1. bare Ni(111), ordered monolayer of the amine C18H39N (R-NH2 → RNH2*, R = octadecyl), 5.5 molecules per nm², 2 per cell: optB88-vdW on rev-vdW-DF2 geometries (remark: not checked against measurements; uncertain by about 0.2 μB) adsorption-induced change in the spin magnetic moment of the ferromagnetic slab -0.2 μB per molecule
2. clean Co(0001) single-crystal surface, ordered monolayer of the carboxylic acid C13H23F3O2 (R-COOH → RCOO* + ½ H2, R = 12,12,12-trifluorododecyl), Γ = 3.81 molecules nm⁻², 1/cell: r2SCAN+rVV10 on rev-vdW-DF2 geometries (remark: not checked against measurements; uncertain by about 0.2 μB) adsorption-induced change in the spin magnetic moment of the ferromagnetic slab 0.4 μB per molecule